First-principles data

Within LC-ωPBE-D3(BJ)/SMD//B3LYP-D4, the Si–N bond-breaking reaction of Si(NH₂)F₂-N(SiH₃)₂ (a cluster representing silicon nitride) with HF and HCl in water (3 extra explicit H2O, [preassociated etchant] = 1 M, associative mechanism) (remark: this method missed its lab check; a structure keeps a stray imaginary mode) is found to have a G_rel of the 5th TS (Si-N bond scission, T = 25 °C, referenced to separated reactants) of -51.9 kJ/mol.
Within PBE0-D3(BJ)/SMD//B3LYP-D4, Ge-N cleavage by aqueous OH⁻ etchant on surface-oxidized Ge nitride (surface cluster model GeF₃-NHGe(OH)₃) (associative pathway, 3 additional explicit waters, etchant concentration 1 mol/L) (remark: this method missed its lab check) is found to have a G_rel of the 5th TS (Ge-N bond scission, T = 25 °C, referenced to separated reactants) of -92.9 kJ/mol and a relative Gibbs energy of the post-reaction complex (25 °C, separated reactants as zero) of -109.9 kJ/mol.